Computed values

Crystal	Space group	System	Theory	Remark	Result
monoclinic HfO2	P21/c	Li interstitial next to a Si-for-Hf substitution, charge 0, spin 1/2, about C1 symmetry, nucleus: Hf with 7 O at 2.04 to 2.24 Å, 3.37 Å from the atom with the most spin	DFT-HSE06	this charge is never the stable one	atomic spin population (Voronoi partitioning) 0.008 electrons; spin-up minus spin-down p occupation in the atom's PAW sphere 0.001 electrons; atomic d spin population ρd (PAW sphere) 0.008 electrons
4H-SiC	-	Sc-for-Si substitution next to a F-for-C substitution, 4H polytype, charge +1, spin 1/2, on the hexagonal site of C and the quasi-cubic site of Si, about Cs symmetry, nucleus: Sc with 4 C at 2.08 to 2.94 Å and 1 F at 2.12 Å, part of the defect, 3.0 Å from the atom with the most spin	r2SCAN on HSE06 geometries	-	atomic spin population (Voronoi partitioning) 0.098 electrons